Simulation summary

Sn3SrS4 [Pm] by DFT-r2SCAN -> V/N 25.5 Å3/atom
Be3ZnTe4 [I-42m] by r2SCAN+rVV10 -> V/N 23.7 Å3/atom